We ran DFT-r2SCAN on vanadium molybdenum boride (VMoB2) (Amm2) and found that its formation energy per atom is -0.73 eV per atom.
When ScInGaAlO6 (R3) is calculated with SevenNet-0+D3(BJ) (machine-learned potential), the formation energy per atom is -2.51 eV per atom.
When the Ni-Cu compound Ni4Cu5 (I4/mmm) is calculated with MACE-MPA-0 (machine-learned potential), the formation energy per atom is 0.02 eV per atom.
When calcium cobalt nickel germanide (CaCoNiGe2) (I-4m2) is calculated with DFT-PBEsol, the formation energy per atom is -0.54 eV per atom.